With HSE06 hybrid DFT, we obtain for the Sc–Zr complex (Sc(Hf)–Zr(Hf)) in hafnium dioxide (Pca2₁) (charge 0, spin 1/2, about C1 symmetry, nucleus: Hf with 7 O at 2.03 to 2.24 Å, 2.24 Å from the atom with the most spin) (remark: the electron may be partly the host's own; the isotropic part lacks core polarization) an isotropic ¹⁷⁷Hf hyperfine coupling a of -15.6 MHz and an axial ¹⁷⁷Hf hyperfine coupling b (A∥ = a + 2b) of 0.33 MHz.